Computed values

Formula  Space group  Case  Functional  Lattice parameter a [Å]  Lattice parameter c [Å]  ρ_calc [g cm⁻³]  Mean nearest-neighbour distance [Å]  Shortest Ga–neighbor distance in the first coordination shell [Å]  Longest Ga–neighbour distance in the first coordination sphere [Å]
In2GaP3  I-4m2  -3% biaxial strain in the (110) plane  PBEsol  4.049  16.74  4.755  2.437  2.374  2.374